{"formula": "Ta4AlC3", "sg": "P6_3/mmc", "case": "Pd replacing Ta (6-fold site), 12.5% Pd", "xc": "r2SCAN", "mean density of states in a window of roughly ±0.4 eV centred on EF [states/eV per atom]": 0.268}
{"formula": "SrMnZrN3", "case": "slab cut parallel to the (110) plane, about 9 Å thick (on the ordered crystal's own axes), with Ba for the outermost Sr", "xc": "PBEsol", "mean nearest-neighbour distance [Å]": 2.007, "thickness t measured between outermost atomic centres [Å]": 9.182, "distance from a substituent to the closest unsubstituted atom of the slab [Å]": 2.558}